Simulation summary

TaNi3Pt4 in I4/mmm by DFT (r2SCAN) → bulk modulus 238 GPa
orthorhombic ScHf₂Ni₄Ge₄ in Immm, No. 71 by DFT (r2SCAN) → bulk modulus 161 GPa
monoclinic Ca₂InMoO₆ in P2₁/c, No. 14 by r2SCAN+U → bulk modulus 160 GPa
tetragonal FeCoAl₂ in P4/mmm, No. 123 by DFT (r2SCAN) → bulk modulus 126 GPa
SrFeGa3 in Pm-3m by DFT (r2SCAN) → bulk modulus 66 GPa
hexagonal In₃PO₄ in P6₃, No. 173 by DFT (r2SCAN) → bulk modulus 19 GPa
V-phase Nb₄Ni₄Si₇ by DFT (r2SCAN) → bulk modulus 211 GPa
NaC6O2Br4 in P21/c by r2SCAN+rVV10 → bulk modulus 18 GPa